{"formula": "Pd at the Σ13 (510)[001] symmetric tilt grain boundary in bcc Mo", "case": "one impurity atom per 0.76 nm²", "xc": "RPBE", "remark": "the same calculation in r2SCAN missed its lab check", "segregation energy from a substitutional site in bulk Mo (negative if bound) (most stable site) [eV]": -0.97}